Computed values

Compound & Symmetry & Functional & Result \\
\hline
Fr$_2$SnTe$_2$Se & C2/m & r2SCAN+rVV10 & energy above the hull (EAH) 3 meV per atom; mass density 5.43 g/cm³; formation energy with SOC -0.916 eV atom⁻¹ \\
La$_2$ScPd$_3$Ge$_4$ & P$\bar{4}$m2 & r²SCAN & La-site V$_{zz}$ 6.43 ×10²¹ V/m²; electric field gradient asymmetry η at the lanthanum nucleus 0.44; size of the La NMR quadrupolar coupling C$_Q$ 32.0 MHz; highest La NQR frequency 6.73 MHz; Sc-site V$_{zz}$ -0.35 ×10²¹ V/m²; electric field gradient asymmetry η at the scandium nucleus 0.00 \\
Zn$_2$(AsO$_4$)(OH) & P$\bar{1}$ & r²SCAN & density of states effective mass for electrons 0.36 m0; effective density of states in the conduction band at 300 K 5.5e+18 per cm³; gap to the next-higher conduction band 3.37 eV; hole eff. mass 3.5 m0; hole density-of-states effective mass 6.7 m0; valence-band effective DOS at 300 K 4.3e+20 per cm³ \\
Cu$_2$MgGeTe$_4$ & I$\bar{4}$2m & r2SCAN+rVV10 shifted to the HSE06 gap & calculated optical absorption onset relative to E$_g$ 0.10 eV; absorption threshold for vertical transitions at α = 10 μm⁻¹ 1.53 eV; coefficient of direct absorption for 589 nm light 29 per μm; ideal solar cell efficiency for a 0.5 μm thick absorber with direct absorption only 26.5 % \\
GeV4S8 & I-4m2 & r²SCAN & size of the V NMR quadrupolar coupling C$_Q$ 2.50 MHz; highest V NQR frequency 0.526 MHz \\
LaCu$_3$Se$_3$ & P$\bar{3}$1m & r²SCAN & ΔE$_f$ -0.9 eV atom⁻¹ \\
TaNb$_6$Mo$_5$ & Cmmm & r²SCAN & ρ × λ (worst axis) 9.47 ×10⁻¹⁶ Ω m² \\
C$_6$H$_{10}$Cl$_2$N$_2$ & P$\bar{1}$ & r2SCAN+rVV10 shifted to the HSE06 gap & absorption threshold for vertical transitions at α = 1 μm⁻¹ 4.13 eV; calculated optical absorption onset relative to E$_g$ 0.04 eV; absorption threshold for vertical transitions at α = 10 μm⁻¹ 4.47 eV; coefficient of direct absorption for 589 nm light 0.00 per μm; ideal solar cell efficiency for a 0.5 μm thick absorber with direct absorption only 0.0 % \\
Cu$_2$Fe$_3$Sb(PO$_4$)$_6$ & P1 & r2SCAN+U shifted to the HSE06 gap & refractive index at 589 nm at 37° to the c axis 1.73; refractive index n at 57° from [010] (λ = 589 nm) 1.81; n(589 nm) at 29° from the a axis 1.84 \\
YAsTe & Pnma & r2SCAN+rVV10 & ΔE$_f$ -1.4 eV atom⁻¹ \\
RbLa$_2$CuS$_4$ & Cmcm & r2SCAN+rVV10 & average Bader charge of Rb 0.82 e; average Bader charge of La 1.89 e; average Bader charge of Cu 0.45 e; average Bader charge of S -1.26 e \\
Lu$_5$Sn$_3$O & P6$_3$/mcm & r²SCAN & ρ × λ (worst axis) 57.3 ×10⁻¹⁶ Ω m² \\